Calculated properties

The (11-20) surface of IrNi2Sb6 (space group P-31m) (9.9 Å film) was studied in MACE-MPA-0 (machine-learned potential), where its surface energy σ equals 0.8 J m⁻².
Within DFT (PBEsol), the (100) surface of Zr4PtGa (space group I422) (13.3 Å film) is found to have a surface energy σ of 2.0 J m⁻².